DFT results

At the r2SCAN, with independent particles level, orthorhombic scandium rhodium boride (Sc₂RhB₆) [Pbam, #55] shows an Im(ñ) of the film at 365 nm of 2.42 and a refractive index n of the film at 365 nm of 2.70.

According to r2SCAN+rVV10 with the gap of HSE06, with independent particles, monoclinic copper magnesium indium telluride (CuMgInTe₃) [Cm, #8] has an Im(ñ) of the film at 365 nm of 0.83 and a refractive index n of the film at 365 nm of 2.87.